Computed values

compound  space group  method  computed minimum vertical gap between the valence and conduction bands [eV]
YbMn₂As₂  P-3m1  HSE06 hybrid DFT  1.48